{"formula": "amorphous Ga-Zn-O with Ga:Zn = 2:1", "case": "Zn atom (neighbours O at 1.93, 1.96 and 2.00 Å; H at 1.65 Å; nearest metal Ga at 2.81 Å; 1.65 Å from the defect) at interstitial H (charge -1; as H on metal; nearest metals Zn at 1.7 Å, Ga at 1.7 Å, Ga at 2.8 Å, Ga at 3.0 Å and Ga at 3.4 Å)", "xc": "DFT (r2SCAN)", "remark": "such values missed their lab check; a learned potential made the glass; usually not the lowest form at this charge", "zinc-67 quadrupolar coupling C_Q [MHz]": 12.0, "quadrupolar asymmetry": 0.77}
{"formula": "amorphous Ga-Zn-O with Ga:Zn = 5:1", "case": "Zn atom (bonded to 4 O at 1.91 to 2.04 Å), defect-free, quenched sample 4", "xc": "r²SCAN with semicore states", "remark": "such values missed their lab check; a learned potential made the glass", "zinc-67 quadrupolar coupling C_Q [MHz]": 39.0}